When a Lu atom occupying a Pd lattice site in Pd2Ti (#139) (1 in every 18 substituted) is calculated with MS-B86bl, the density of states within about 0.4 eV of the Fermi level is 0.539 states/eV per atom.

We ran hybrid DFT (HSE06) on In3Ga3Al2P8 (P-4) and found that its theoretical widest gap near the Fermi level is 2.345 eV and its theoretical gap between filled and empty levels is 2.345 eV.

We ran DFT (PBEsol) on a (10-10) film of Au5Al (about 13 Å thick ({11-20} on the underlying hexagonal axes), with Hg for the outermost Au) and found that its mean distance to the nearest neighbour is 2.731 Å, its height between the outermost atoms is 12.26 Å and its distance from a replaced site to the nearest atom of the rest of the film is 2.819 Å.

We ran DFT (PBEsol) on a neutral Al-on-Sb antisite (site 7 of 7) in AlAsGa7Sb7 (#160) (supercell of 48 atoms) (remark: doubtful: the moment doesn't fit the electron count, so bands are partly filled on this k-mesh) and found that its theoretical gap between filled and empty levels is 0.000 eV.

When Co3Si (1 0 1) (#140) (film 8.0 angstroms in thickness) is calculated with HSEsol, the density of states within about 0.2 eV of the Fermi level is 0.185 states/eV per atom, the spin polarisation near the Fermi level is 74.14 % and the largest spin moment on one atom is 2.140 μB.

When a Fe atom occupying a Ni lattice site in Ir2NiZr (#123) (1 in every 8 substituted) is calculated with DFT (r2SCAN) (remark: doubtful), the substitution energy is 0.25 eV.

We ran BLYP on an Au atom occupying a Cu lattice site (4-fold site) in Cu3InO6 (#12) (1 in every 9 substituted) and found that its density of states within about 0.4 eV of the Fermi level is 0.654 states/eV per atom.

We ran SevenNet-0 (machine-learned potential) on neutral H at an interstitial site in Pt3Te8 (#148) (33-atom host supercell, Te-rich regime) (remark: doubtful: it relaxed to a cell whose proportions differ from the given one's by over 8%) and found that its formation energy is 0.97 eV.

When CoSiZr (#11) is calculated with DFT (r2SCAN), the shortest distance between two atoms is 2.300 Å.

When the neutral Y vacancy in Mn3S8Y3 (#166) (supercell of 28 atoms) is calculated with DFT (LDA) (remark: not the ground state), the density of states within about 0.4 eV of the Fermi level is 0.326 states/eV per atom, the spin polarisation near the Fermi level is 94.86 %, the net spin moment of the cell is 25 μB and the largest spin moment on one atom is 4.354 μB.

We ran optB88-vdW on neutral Li at an interstitial site in GaGe2Sb (#122) (32 atoms per supercell, pure elements as reference) (remark: doubtful: it includes the strain energy of another functional's geometry) and found that its formation energy is 0.08 eV.

When a neutral Ti-on-Pd antisite (14-fold site) in Pd4Ti3 (#148) (supercell of 28 atoms) is calculated with HSEsol, the density of states within about 0.4 eV of the Fermi level is 0.650 states/eV per atom.

We ran DFT (PBEsol) on Ga2MgSe3Te (#5) and found that its theoretical band gap is 1.35 eV.

When the neutral Ra vacancy in Br4RaSr (#166) (supercell of 24 atoms) is calculated with MS0, the net spin moment of the cell is 1.995 μB and the largest spin moment on one atom is 0.256 μB.

When a Ca atom occupying an Y lattice site in PtRhSi2Y (#67) (1 in every 6 substituted) is calculated with DFT (PBEsol), the substitution energy is 0.83 eV.

We ran revM11 on a W atom occupying a Bi lattice site (next to 3 S) in sulphotsumoite (Bi3STe2) (doped with 4.17% tungsten) (remark: doubtful: the moment doesn't fit the electron count, so bands are partly filled on this k-mesh) and found that its theoretical widest gap near the Fermi level is 0.221 eV, its theoretical gap between filled and empty levels is 0.000 eV, its net spin moment of the cell is 1.5 μB and its largest spin moment on one atom is 1.667 μB.

When the (110) surface of BaAu2Al3 (C2/m) (12.5 Å film) is calculated with DFT (r2SCAN), the work function is 3.35 eV.

When Al4RhRu3 (#139) is calculated with MS-B86bl (remark: doubtful: it includes the strain energy of another functional's geometry), the formation energy is -0.85 eV per atom.

We ran hybrid DFT (HSE06) on the neutral P vacancy (site 3 of 3) in P3Tc2 (#12) (30-atom host supercell, P-rich regime) (remark: doubtful: it includes the strain energy of another functional's geometry) and found that its formation energy is 2.53 eV.

When a 2D sheet of Pt2S3Se3V (#8) (N = 2 layers) is calculated with TASK, the largest spin moment on one atom is 1.602 μB.

We ran SevenNet-0 (machine-learned potential) on BiInSe3 (Pnma) (remark: without LO-TO splitting) and found that its highest zone-center phonon frequency is 193 cm⁻¹.

We ran HSE03 on a 2D sheet of zirconium silicon telluride (#129) (N = 2 layers) and found that its theoretical band gap is 0.00 eV.

When a Cd atom occupying a Ti lattice site in alpha2-trititanium aluminide (1 in every 18 substituted) is calculated with DFT (PBEsol), the substitution energy is 0.74 eV.

We ran DFT (PBEsol) on ordered CdS0.4Se0.6 (1 0 0) (#5) (film 18.9 angstroms in thickness) and found that its surface energy is 0.70 J/m².

We ran DFT (r2SCAN) on a P atom occupying an As lattice site (site 2 of 3) in As4Co3La2Mn (#115) (1 in every 16 substituted) (remark: not the ground state; doubtful: the cells may differ in a second way, such as a distortion that only some of them made, so their differences needn't come from the stated change) and found that its substitution energy is -0.70 eV.

We ran vdW-DF2 on the neutral Ni vacancy (next to 9 Co and 3 Ni) in Co13Ni3 (#38) (32-atom host supercell, Ni-rich regime) (remark: doubtful: it includes the strain energy of another functional's geometry) and found that its formation energy is 0.83 eV.

We ran DFT (r2SCAN) on a Cr atom occupying a Ti lattice site (next to 10 Pd and 4 Ti) in Pd5Ti3 (#123) (1 in every 12 substituted) and found that its substitution energy is 1.58 eV.

We ran r2SCAN+SOC on Au3Cu2Pd3 (1 0 0) (#71) (film 9.8 angstroms in thickness) and found that its density of states within about 0.2 eV of the Fermi level is 0.450 states/eV per atom.

We ran DFT (PBEsol) on CuPY (11-20) (#187) (film 5.8 angstroms in thickness) and found that its work function is 3.80 eV.

When the (110) surface of AgSn4Se5 (I4/m) (13.0 Å film) is calculated with r2SCAN-L (remark: doubtful: it includes the strain energy of another functional's geometry), the surface energy is 0.24 J/m².

When Co7IrNi2 (1 0 0) (#12) (film 6.2 angstroms in thickness) is calculated with HISS (remark: doubtful: it includes the strain energy of another functional's geometry), the surface energy is 2.13 J/m².

When a neutral Zr-on-Si antisite (14-fold site) in ZrTiGeSi3 (C2221) (36-atom cell) is calculated with DFT (r2SCAN), the density of states within about 0.4 eV of the Fermi level is 0.393 states/eV per atom.